{"compound": "trigonal AuF₉Li₂Rb₃", "space_group": "P3̄m1", "method": "r2SCAN meta-GGA", "shortest Li–F bond length [Å]": 1.84, "shortest Au–F bond length [Å]": 2.01, "shortest Rb–F bond length [Å]": 2.89}
{"compound": "Ba2CaPt4Sn3", "space_group": "P-4m2", "method": "r2SCAN meta-GGA", "shortest Pt–Sn bond length [Å]": 2.70, "shortest Ca–Pt bond length [Å]": 2.84, "shortest Ba–Pt bond length [Å]": 3.54}
{"compound": "monoclinic NaRbSe₂Tl", "space_group": "C2/m", "method": "r2SCAN+rVV10", "shortest Tl–Se bond length [Å]": 2.78, "shortest Na–Se bond length [Å]": 2.79, "shortest Rb–Se bond length [Å]": 3.37}
{"compound": "La4SnSe2S", "space_group": "Imma", "method": "r2SCAN+rVV10", "shortest La–S bond length [Å]": 3.03, "shortest La–Se bond length [Å]": 3.05, "shortest La–Sn bond length [Å]": 3.12}
{"compound": "monoclinic C₇H₅Br₂NS", "space_group": "P2₁/c", "method": "r2SCAN+rVV10", "shortest H–N bond length [Å]": 1.03, "shortest C–H bond length [Å]": 1.08, "C–C nearest-neighbor distance [Å]": 1.38, "shortest C–S bond length [Å]": 1.65, "shortest C–Br bond length [Å]": 1.89}
{"compound": "orthorhombic BPd₈Sn₂", "space_group": "Immm", "method": "r2SCAN meta-GGA", "shortest Pd–B bond length [Å]": 2.09, "shortest Pd–Sn bond length [Å]": 2.78}
{"compound": "CaTiF6", "space_group": "C2/m", "method": "r2SCAN meta-GGA", "shortest Ti–F bond length [Å]": 1.87, "shortest Ca–F bond length [Å]": 2.25}
{"compound": "tetragonal AlFe₂W", "space_group": "P4/mmm", "method": "r2SCAN meta-GGA", "shortest Fe–Al bond length [Å]": 2.55, "shortest Fe–W bond length [Å]": 2.58}
{"compound": "rhombohedral CdF₁₂Na₆", "space_group": "R3̄", "method": "r2SCAN meta-GGA", "F–F nearest-neighbor distance [Å]": 1.99, "shortest Cd–F bond length [Å]": 2.13, "shortest Na–F bond length [Å]": 2.24}
{"compound": "monoclinic BBiCaS₄", "space_group": "C2/m", "method": "r2SCAN+rVV10", "shortest B–S bond length [Å]": 1.80, "shortest Bi–S bond length [Å]": 2.55, "shortest Ca–S bond length [Å]": 2.76}
{"compound": "trigonal Ag₆ClF₃Mo₂O₇", "space_group": "P3m1", "method": "r2SCAN meta-GGA", "shortest Mo–O bond length [Å]": 1.77, "shortest Mo–F bond length [Å]": 2.09, "shortest Ag–O bond length [Å]": 2.32, "shortest Ag–Cl bond length [Å]": 2.64}
{"compound": "monoclinic Ag₂Ge₄Sr₃", "space_group": "C2/m", "method": "r2SCAN meta-GGA", "Ge–Ge nearest-neighbor distance [Å]": 2.44, "shortest Ag–Ge bond length [Å]": 2.54, "shortest Sr–Ge bond length [Å]": 3.39}
{"compound": "YBi2InO6", "space_group": "P21/c", "method": "r2SCAN meta-GGA", "shortest Bi–O bond length [Å]": 2.17, "shortest In–O bond length [Å]": 2.19, "shortest Y–O bond length [Å]": 2.26}
{"compound": "Cs4SmTb3Se8", "space_group": "R-3m", "method": "r2SCAN+rVV10", "shortest Tb–Se bond length [Å]": 2.90, "shortest Sm–Se bond length [Å]": 2.93, "shortest Cs–Se bond length [Å]": 3.55}
{"compound": "rhombohedral Ag₃CsK₂P₂", "space_group": "R3̄m", "method": "r2SCAN+rVV10", "shortest Ag–P bond length [Å]": 2.45, "shortest K–P bond length [Å]": 3.32, "shortest Cs–K bond length [Å]": 3.77}
{"compound": "triclinic Cs₄O₈P₂Pd", "space_group": "P1̄", "method": "r2SCAN meta-GGA", "shortest P–O bond length [Å]": 1.51, "shortest Pd–O bond length [Å]": 2.03, "shortest Cs–O bond length [Å]": 3.01}
{"compound": "trigonal CdF₆Pb", "space_group": "P3̄1c", "method": "r2SCAN meta-GGA", "shortest Pb–F bond length [Å]": 2.08, "shortest Cd–F bond length [Å]": 2.22}
{"compound": "monoclinic Al₂Br₈Li", "space_group": "C2/m", "method": "r2SCAN+rVV10", "shortest Al–Br bond length [Å]": 2.30, "shortest Li–Br bond length [Å]": 2.67}
{"compound": "tetragonal Mg₁₄NiO₁₆Zn", "space_group": "P4/mmm", "method": "r2SCAN+U", "shortest Mg–O bond length [Å]": 2.08, "shortest Ni–O bond length [Å]": 2.10, "shortest Zn–O bond length [Å]": 2.10}
{"compound": "orthorhombic N₂RuZr₄", "space_group": "Cmcm", "method": "r2SCAN meta-GGA", "shortest Zr–N bond length [Å]": 2.26, "shortest Zr–Ru bond length [Å]": 2.61}
{"compound": "rhombohedral K₃Pr₃S₈Zr", "space_group": "R3̄m", "method": "r2SCAN+rVV10", "shortest Zr–S bond length [Å]": 2.61, "shortest Pr–S bond length [Å]": 2.84, "shortest K–S bond length [Å]": 3.17}
{"compound": "trigonal BaCu₂Sb₂Sr", "space_group": "P3̄m1", "method": "r2SCAN+rVV10", "shortest Cu–Sb bond length [Å]": 2.62, "shortest Sr–Cu bond length [Å]": 3.39, "shortest Ba–Sb bond length [Å]": 3.54}
{"compound": "Mg6Ni", "space_group": "P-1", "method": "r2SCAN meta-GGA", "shortest Mg–Ni bond length [Å]": 2.64}
{"compound": "Ba8SrAu6", "space_group": "R-3", "method": "r2SCAN+rVV10", "shortest Ba–Au bond length [Å]": 3.21, "shortest Sr–Au bond length [Å]": 3.25}